[r2SCAN meta-GGA] V2SiC [P63/mmc]: elongation of the equilibrium crystal shape = 1.38, particle flatness (Wulff model) = 1, relative area of the most exposed facet family in the Wulff construction = 46 %, weighted surface energy γ̄ (Wulff shape) = 2.337 J m-2, nanoparticle formation energy (size 5 nm) = -0.377 eV per atom, equilibrium crystal shape (ECS) sphericity Ψ = 0.94
[a search for surface states (r2SCAN)] CdMg2O3 [Cmc2_1, orthorhombic] (remark: may differ on a face or cut of like energy): semilocal-DFT surface bandgap = 2.16 eV
[HSE06 hybrid DFT] Ga2S3 [P-3m1]: calculated minimum direct energy gap = 1.51 eV; vs measured: Ga2S3 (Cc): band gap = 3.4 eV
[r2SCAN meta-GGA] CrB [Cmcm, orthorhombic]: E_f = -0.42 eV per atom; vs measured: formation enthalpy = -75.4 kJ/mol, or -0.391 eV/atom (orthorhombic)
[r2SCANh] Ba2Ge2Se5 [Pnma, orthorhombic]: E_f = -1.34 eV per atom
[r2SCAN+U] Cs3PbCu4S8O32 [P1, triclinic] (remark: the magnetic order is undecided): maximum local magnetic moment = 1.01 μ_B, magnetic polarization J = 0.05 T, magnetic energy difference ΔE = E_other − EFM (lowest-energy other order) = -7 meV per magnetic atom
[r2SCAN+rVV10] SnHgK2Se4 [I-42m, tetragonal]: shear modulus of elasticity = 15 GPa, Young's modulus = 38 GPa
[r2SCAN meta-GGA] siliceous ferrierite (SiO2) [Immm, orthorhombic], v_O⁰ defect, O-rich: formation energy E_f = 5.45 eV
[r2SCAN+D4] Y3C [P-3m1, trigonal]: B0 = 59 GPa
[r2SCAN meta-GGA] Tc2MoB(023) surface [Cmcm, orthorhombic]: work function = 4.58 eV
[HSE06+D3] Mg2HgTe3 [Cc]: E_f = -0.70 eV per atom
[the study of a defect in HSE06 (in r2SCAN's lattice)] Sn3Ti7O20 [Cmmm, orthorhombic], As_Ti defect: depth of the defect donor level from the conduction band edge (HSE06 hybrid functional) = 0.55 eV, defect acceptor ionization energy EA − EV calculated with HSE06 = 2.77 eV, deepest defect level from the nearest band edge (HSE06) = 0.55 eV
[RPBE] BaIr2Si2 [P21/c], (110) surface (remark: on (110), next to Ir): RPBE energy barrier for dissociative chemisorption of CH4(g) = 0.991 eV, DFT-RPBE transition state energy for dissociative chemisorption of CH4 = 0.99 eV
[r2SCAN meta-GGA] Zr6O2N(0001) surface [P-31m, trigonal], slab: large: adsorption energy E_ads of F at the r2SCAN level = -2.979 eV
[r2SCAN meta-GGA] TiZr2N2 [C2/m, monoclinic], H_i defect: Eb of one added H atom = 0.66 eV, lattice volume expansion due to a single hydrogen interstitial = 0.5 Å³, change in total magnetization of the cell upon insertion of one H atom = 0.00 μ_B
[r2SCAN meta-GGA] Pd8B [Fm-3m, cubic]: cell volume per atom = 14.3 A^3/atom